r2SCAN on r2SCAN+rVV10 geometries predicts that a surface Ir atom (bonded to 9 Ir, and to N of the adsorbate; 1.2 Å below the adsorbate-free surface's top heavy atom) beside intact adsorbed N2H4 on (2×2)-O_fcc/Ir(111) at θ_O = 0.25 (at a coverage of 0.98/nm²) has an initial-state Bader charge of Ir (no core hole) of 0.11 e and an Ir Bader charge (core-hole state, incl. hole charge) of -0.05 e.